Calculated properties

Calculations on C at an interstitial site in zincblende GeSi with DD-RSH-CAM yield a nearest-neighbor C-Si distance (charge state +1) of 1.82 angstrom, a nearest-neighbor C-Si distance (charge state 0) of 1.77 angstrom and a nearest-neighbor C-Si distance (charge state -1) of 1.77 angstrom.